| Crystal | Case | Functional | Remark | Result |
|---|---|---|---|---|
| gaseous Al(hfac) | name: (hexafluoroacetylacetonato)aluminium | ωB97M-V//ωB97X-D3(BJ) | - | carbon 2p content of the orbital containing the added electron in the relaxed negative ion 63 %; oxygen 2p content of the orbital containing the added electron in the relaxed negative ion 27 %; fluorine 2p content of the orbital containing the added electron in the relaxed negative ion 5 %; contribution from outside the free atoms' occupied shells to the extra electron's orbital in the optimised anion 4 %; rms radius of the anion orbital holding the extra electron after geometry relaxation 1.9 angstrom |
| gaseous CFBrI | name: bromofluoroiodomethyl radical | ωB97M-V//ωB97X-D3(BJ) | - | carbon 2p content of the orbital containing the added electron in the relaxed negative ion 29 %; iodine 5p content of the orbital containing the added electron in the relaxed negative ion 28 %; carbon 2s content of the orbital containing the added electron in the relaxed negative ion 18 %; bromine 4p content of the orbital containing the added electron in the relaxed negative ion 16 %; fluorine 2p content of the orbital containing the added electron in the relaxed negative ion 6 %; rms radius of the anion orbital holding the extra electron after geometry relaxation 2.0 angstrom |
| gaseous Ru(CO)4 | name: tetracarbonylruthenium | ωB97M-V//ωB97X-D3(BJ) | - | carbon 2p content of the orbital containing the added electron in the relaxed negative ion 45 %; oxygen 2p content of the orbital containing the added electron in the relaxed negative ion 20 %; ruthenium 4d content of the orbital containing the added electron in the relaxed negative ion 17 %; carbon 2s content of the orbital containing the added electron in the relaxed negative ion 8 %; contribution from outside the free atoms' occupied shells to the extra electron's orbital in the optimised anion 7 %; rms radius of the anion orbital holding the extra electron after geometry relaxation 2.2 angstrom |
| gaseous CF3CH=CF2 | name: 1,1,3,3,3-pentafluoropropene | ωB97M-V//ωB97X-D3(BJ) | - | carbon 2p content of the orbital containing the added electron in the relaxed negative ion 68 %; fluorine 2p content of the orbital containing the added electron in the relaxed negative ion 13 %; carbon 2s content of the orbital containing the added electron in the relaxed negative ion 11 %; contribution from outside the free atoms' occupied shells to the extra electron's orbital in the optimised anion 8 %; rms radius of the anion orbital holding the extra electron after geometry relaxation 1.7 angstrom |
| gaseous Ni(CO)3(CNMe) | name: tricarbonyl(methyl isocyanide)nickel | ωB97M-V//ωB97X-D3(BJ) | the ion is at best metastable | carbon 2p content of the orbital containing the added electron in the relaxed negative ion 66 %; nitrogen 2p content of the orbital containing the added electron in the relaxed negative ion 10 %; oxygen 2p content of the orbital containing the added electron in the relaxed negative ion 8 %; carbon 2s content of the orbital containing the added electron in the relaxed negative ion 4 %; contribution from outside the free atoms' occupied shells to the extra electron's orbital in the optimised anion 5 %; rms radius of the anion orbital holding the extra electron after geometry relaxation 2.2 angstrom |
| gaseous hfac | name: the neutral radical of the hexafluoroacetylacetonato ligand | ωB97M-V//ωB97X-D3(BJ) | - | carbon 2p content of the orbital containing the added electron in the relaxed negative ion 55 %; oxygen 2p content of the orbital containing the added electron in the relaxed negative ion 42 %; rms radius of the anion orbital holding the extra electron after geometry relaxation 1.7 angstrom |
| gaseous Ru(C2H4)(CO)2 | name: dicarbonyl(ethylene)ruthenium | ωB97M-V//ωB97X-D3(BJ) | - | carbon 2p content of the orbital containing the added electron in the relaxed negative ion 51 %; ruthenium 4d content of the orbital containing the added electron in the relaxed negative ion 28 %; carbon 2s content of the orbital containing the added electron in the relaxed negative ion 10 %; rms radius of the anion orbital holding the extra electron after geometry relaxation 1.8 angstrom |
| gaseous SiH3(iPr-amd) | name: (N,N'-diisopropylacetamidinato)silane | ωB97M-V//ωB97X-D3(BJ) | the ion is at best metastable | carbon 2p content of the orbital containing the added electron in the relaxed negative ion 44 %; nitrogen 2p content of the orbital containing the added electron in the relaxed negative ion 28 %; hydrogen 1s content of the orbital containing the added electron in the relaxed negative ion 10 %; carbon 2s content of the orbital containing the added electron in the relaxed negative ion 6 %; contribution from outside the free atoms' occupied shells to the extra electron's orbital in the optimised anion 9 %; rms radius of the anion orbital holding the extra electron after geometry relaxation 2.0 angstrom |